First-principles data

compound  functional  grain boundary energy [J/m^2]
Mo Σ3(111) grain boundary  r2SCAN (on a learned potential's structure, mesh ang: 24)  2.114